Simulation summary

[r2SCAN+rVV10] slab of Si(111) whose top-layer atoms are each capped with one H, etch step (*Si)GeF3 + H2O(g) → *SiH + GeF3(OH)(g) (H2O breaking the last Ge-Si back bond), in-plane cell area of 1.15 nm² (remark: this method missed its lab check on barriers): barrier height ΔE‡ above the adsorbed pre-reaction complex = 2.22 eV, relative TS energy (separated reactants = 0) = 1.86 eV, reverse barrier from the adsorbed products = 1.61 eV, ΔE_overall (maximum of later-state minus earlier-state energy, incl. desorption) = 2.22 eV